[rev-vdW-DF2] otherwise H-covered Si(110), band of the bend of SiH bonded to three Si (4 modes per cell) beside the reacting site before the step PH3(g) → PH2* + H* (at two bonded surface atoms (bare Si and bare Si)), 1.3 nm² cell (remark: not checked against measurements): out-of-plane IR intensity per cell = 2.3 km/mol
[RPBE] Nb3B4 in Immm (remark: not checked against measurements): G/A (ballistic) across (111) = 0.726 ×10¹⁵ S/m², direction-averaged specific Sharvin conductance = 0.713 ×10¹⁵ S/m²
[r2SCAN+rVV10] amorphous HfO2 with 6.7 OH per nm², reaction O-AlMeCl* + H2O → O-AlCl(OH)* + CH4 (co-reactant's ligand exchange; following O-H* + AlMe2Cl → O-AlMeCl* + CH4; the grafted Al is bonded to one O and one OH of the surface), 1.19 nm² cell (remark: one patch of a glass that a learned potential made): E_HOMO − E_vac of the slab after the reaction step with any gaseous product removed = -6.13 eV, E_LUMO of the reacted slab vs. vacuum (any gas-phase product removed) = -1.80 eV, change in slab dipole per cell along the outward normal from before to after the step, once any volatile product has left = 0.18 e Å
[r2SCAN+rVV10] OH-terminated α-cristobalite SiO2(101) with 4.9 OH nm⁻² as single silanols, reaction O-SiH(OH)2* + H2O → O-Si(OH)3* + H2 (co-reactant's ligand exchange; following O-H* + SiH(NMe2)3 → O-SiH(NMe2)2* + HNMe2 and then O-SiH(NMe2)2* + H2O → O-SiH(NMe2)(OH)* + HNMe2 and then O-SiH(NMe2)(OH)* + H2O → O-SiH(OH)2* + HNMe2; the grafted Si is bonded to one O of the surface), 1.63 nm² cell: TS bond length of the new Si-O bond = 1.75 Å, TS bond length of the new H-O bond = 1.35 Å, H–H separation in the transition state (bond formed in the reaction) = 1.04 Å, transition-state O-H bond length, shorter of the two bonds broken = 1.08 Å, interatomic O-H distance at the TS for the longer of two bonds that break = 1.18 Å, TS bond length of the scissile Si-H bond = 1.83 Å
[TASK] nitrogen vacancy near the Si3N4/Si(111) interface, 5.4 Å into the amorphous Si3N4 from interface 1, at a site bonded to 3 Si (remark: one site in one model; the defect moves or rebonds away from this site; the same calculation in HSE06 missed its lab check): defect level (+1/-1) above E_V of silicon = 0.24 eV
[rev-vdW-DF2] Al(CH3)3* on Al/Co-terminated CoAl(110) precovered with 6.6 Cl*/nm², 0.91 nm² cell (remark: this method missed its lab check on clean surfaces; an adsorbed state may be short-lived; it may split as it lands; it binds differently on the clean surface): adsorption energy relative to that on the clean surface (positive = destabilized) = 0.84 eV
[binary-encounter-Bethe (BEB) theory on Hartree-Fock orbitals with an ωB97M-V threshold] gaseous MnCp2, name: bis(cyclopentadienyl)manganese (remark: not checked against measurements; its ionization threshold is unsure; a ground state's spin is unsure): total ionisation cross section σ_ion for 8 eV electrons = 0.101 Å², total ionisation cross section σ_ion for 10 eV electrons = 0.764 Å², total ionisation cross section σ_ion for 12 eV electrons = 2.14 Å², total ionisation cross section σ_ion for 15 eV electrons = 4.29 Å², total ionisation cross section σ_ion for 20 eV electrons = 9.14 Å²
[rev-vdW-DF2] Al(CH3)3 adsorbed on Al-terminated Al3Ti(110) precovered with 17.1 Al per nm², 1.4 nm² cell (remark: this method missed its lab check on clean surfaces; an adsorbed state may be short-lived): adsorption energy relative to that on the clean surface (positive = destabilized) = 0.24 eV
[optB88-vdW//rev-vdW-DF2] splitting of surface-bound SiH3Cl into adsorbed SiH2Cl and one hydrogen adatom on the silicon-terminated (111) face of CoSi2 precovered with 5.4 cobalt atoms per square nanometer, 1.12 nm² cell (remark: the same calculation in rev-vdW-DF2 missed its lab check on clean surfaces' barriers; an adsorbed state may be short-lived; it may split as it lands; DFT didn't follow the whole path; the top lies below the separated reactants or products): activation energy from the adsorbed reactant = -0.01 eV
[PBEsol ΔSCF on r2SCAN+rVV10 geometries] hydroxyl-covered wurtzite-type ZnO(0001) bearing 5.6 bridge-bonded OH groups per square nanometer, surface Zn atom (bonded to 4 O, and to O of the adsorbate; 1.1 Å below the adsorbate-free surface's top heavy atom; one of 2 alike) beside the adsorbed product of the step OH* + MeOH → OMe* + H2O, coverage 0.92 per nm² (remark: the slab has an unscreened polarization field; the slab's own field lowers the top's lines by roughly 0.2 eV against the substrate's; its calibration, in a metal, may not carry over; the product may have lower forms): Zn 2p3/2 core-level binding energy (CLBE, from the surface's pre-adsorption vacuum level, aligned to one measured peak) = 1024.39 eV
[PBEsol] adsorbed Ag monomer on two Ag monolayers grown pseudomorphically on Mo(110) (remark: not checked against measurements; the added element's arrangement is assumed): surface exchange barrier = 0.900 eV
[r2SCAN+rVV10 on rescaled r2SCAN geometries] cubic TiN (titanium nitride) in Fm-3m, P at a vacancy trap on the Ti sublattice, P next to 3 N, including the vacancy's formation, P taken from P2 gas, removed Ti referred to the pure element (remark: not checked against measurements): solution energy without ZPE correction = 5.27 eV, solution energy including r2SCAN zero-point energy = 5.31 eV